{"compound": "tungsten disilicide (WSi2)", "space_group": "I4/mmm", "system": "suspended (101)-oriented film, 1.78 nm in thickness,, 18-atomic-layer slab, both surfaces Si-terminated, unrelaxed spacing of 0.99 Å to the subsurface W layer, T = 300 K, transport along [010]", "method": "PBEsol + non-self-consistent spin-orbit coupling on rescaled r²SCAN geometries", "remark": "not checked against measurements", "ballistic conductance per width (Fermi level shifted by -0.2 eV) [G₀/nm]": 11.4, "ballistic conductance per width (Fermi level shifted by -0.1 eV) [G₀/nm]": 10.4, "ballistic conductance per width (Fermi level shifted by +0.1 eV) [G₀/nm]": 6.54, "ballistic conductance per width (Fermi level shifted by +0.2 eV) [G₀/nm]": 5.59}
{"compound": "rhodium (Rh)", "space_group": "Fm-3m", "system": "A-type step on the (111) surface, obtained from the unreconstructed stepped (223) surface with single-layer steps and 10.8 Å terraces", "method": "PBEsol", "remark": "the same calculation in r2SCAN+rVV10 missed its lab check", "step formation energy per period [meV]": 561, "step formation energy per length [meV/Å]": 210.4}
{"compound": "the gas-phase reaction Mo(NtBu)2(NMe2)2 + HF → Mo(NtBu)2F(NMe2) + HNMe2", "method": "PBE0-D3(BJ)", "remark": "not checked against measurements", "reaction enthalpy at 298 K [kJ/mol]": -55.3, "reaction entropy at 298 K and 1 bar [J/(mol K)]": 31}
{"compound": "Si(001) 2×1 surface with the first layer replaced by Ge, without co-adsorbates", "system": "reaction SiH2CH3* → SiH(CH3)* + H* (decomposition of an adsorbed fragment; the group's H moves to a surface Ge atom that is three or more bonds from its site, and its Si atom bonds to a surface Ge atom that is two bonds from its site) at the two atoms of one dimer (Ge-SiH2CH3 and Ge-H), surface supercell of 2.36 nm²", "method": "HSE06-D3(BJ)//r²SCAN+rVV10", "remark": "r2SCAN+rVV10 missed its lab check on barriers; a state with two lone dangling bonds may have a lower, spin-polarized form; the saddle may be that of another motion", "activation barrier [eV]": 1.55, "reverse barrier [eV]": 1.38}
{"compound": "Zn-Ti co-doped wurtzite AlN with 8.33% Zn and 8.33% Ti on the cation sites", "system": "(0001) thin film under -3% biaxial strain, one quasirandom Al40Zn4Ti4N48 supercell", "method": "r²SCAN+rVV10", "mean Born effective charge of Al (perpendicular to c) [e]": 2.59, "mean Born effective charge of Al (along c) [e]": 2.72, "mean Born effective charge of Zn (perpendicular to c) [e]": 1.68, "mean Born effective charge of Zn (along c) [e]": 2.02, "mean Born effective charge of Ti (perpendicular to c) [e]": 3.43, "mean Born effective charge of Ti (along c) [e]": 3.97}
{"compound": "pristine (100) surface of TiN", "system": "reaction [C4H10O3Si]H* + MoCl5 → [C4H10O3Si]MoCl4* + HCl at a full inhibitor layer of butyltrihydroxysilane (bound by Si(nBu)(OH)3 → SiC4H11O3* + ½ H2; 5.6 per nm²), less one molecule per cell,, supercell area 1.78 nm², p_gas = 10 Pa", "method": "transition-state theory on r²SCAN+rVV10", "remark": "not checked against measurements; the adsorbed precursor is ionized, so this holds only at about one per cell; with estimated vibrations", "Arrhenius activation energy of the reaction from the adsorbed state (400 °C) [eV]": 1.09, "log10 of the prefactor of the reaction from the adsorbed state in s⁻¹ (400 °C)": 10.8, "log10 of the rate constant of the reaction from the adsorbed state in s⁻¹ (400 °C)": 2.6}
{"compound": "OH-terminated α-cristobalite SiO2(101) bearing 4.9 single Si–OH groups per square nanometer", "system": "N atom (in C8H19HfN2; bonded to 2 C and Hf; accepting an H bond from O) of the adsorbed product of the step O-Hf(NEt2)3* → O-Hf(NEt2)(NEtCHMe)* + HNEt2 (earlier: Hf(NEt2)4 binds at O-H and loses NEt2 as HNEt2), surface coverage 0.61 nm⁻²", "method": "HSE06 ΔSCF on r²SCAN+rVV10 geometries", "remark": "its lab check passed, but had no case like this; the product may have lower forms", "core-level N 1s binding energy (from the vacuum level of the adsorbate-free surface, calibrated to one measured line) [eV]": 403.02}
{"compound": "vapor-phase conversion of MoF6 and BCl3 into MoClF5 and BCl2F by exchange of ligands", "method": "transition-state theory with Eckart tunneling on PW6B95-D3(BJ)//ωB97X-D3(BJ)", "remark": "not checked against measurements", "log10 of the rate constant in cm³ molecule⁻¹ s⁻¹ (100 °C, high-pressure limit)": -23.5, "log10 of the rate constant in cm³ molecule⁻¹ s⁻¹ (200 °C, high-pressure limit)": -21.5, "log10 of the rate constant in cm³ molecule⁻¹ s⁻¹ (300 °C, high-pressure limit)": -20.2, "log10 of the rate constant in cm³ molecule⁻¹ s⁻¹ (400 °C, high-pressure limit)": -19.3}
{"compound": "Si dangling bond (back-bonded to two Ge and one Si) near the HfO2/SiO2/Si0.75Ge0.25(001) interface with Si0.75Ge0.25 strained to Si", "system": "0.6 Å into the Si0.75Ge0.25 from interface 4, the lower (001) face of Si0.75Ge0.25 against SiO2, total charge 0, reaction: Si• + H2 → Si-H + H", "method": "LC-ωPBE", "remark": "one path at one site in one model; the released atom ends up bonded, not free; an end point may not be fully relaxed; more than one step, with one saddle converged; the path dips below its end; the same calculation in HSE06 missed its lab check", "reverse barrier [eV]": 0.31}
{"compound": "Al0.25Ga0.75N/GaN(0001) with the Al0.25Ga0.75N coherently strained to the substrate", "system": "interstitial H (charge -1; 5.5 Å into the GaN from the interface at the Ga face (0001) of GaN; nearest its centre are H at 0.0 Å, Ga at 1.8 Å and Ga at 1.8 Å) in a stack", "method": "PBEsol on HSE06 geometries", "remark": "atoms' shifts narrowly missed their lab check; one small model of the interface; the alloy is an ordered stand-in", "initial-state Ga 2p binding-energy shift caused by the defect (mean over 3 atoms 1.8 Å from the defect's centre) [eV]": -0.65, "initial-state N 1s binding-energy shift caused by the defect (mean over 3 atoms 2.3 Å from the defect's centre) [eV]": -0.49, "initial-state N 1s binding-energy shift caused by the defect (mean over 3 atoms 2.4 Å from the defect's centre) [eV]": -0.72, "initial-state Ga 2p binding-energy shift caused by the defect (mean over 3 atoms 2.6 Å from the defect's centre) [eV]": -0.31, "initial-state Ga 2p binding-energy shift caused by the defect (mean over 4 atoms 3.8 Å from the defect's centre) [eV]": -0.41}
{"compound": "P-doped (11-21)[1-100] symmetric tilt GB in hcp Ru", "system": "Γ = 1/0.84 atoms/nm²", "method": "r2SCAN", "remark": "not checked against measurements; the host has moments that may be an artifact", "free-surface segregation energy from a substitutional site in bulk Ru (negative if bound) (solute at its most stable site on either fracture surface) [eV]": -3.39}
{"compound": "SiMe3(NHSiMe3) adsorbed on bare β-Mo2N(001)", "system": "coverage 0.69 per nm², reacted: split into Si2C5H16N (on Mo) and CH3 (on Mo), 1 Si-C bond opened", "method": "rev-vdW-DF2", "remark": "the same calculation in r2SCAN+rVV10 missed its lab check; the surface is metastable, as it has a lower form; other products may be lower", "reactive adsorption energy from the gas (negative if exothermic) [eV]": -1.66}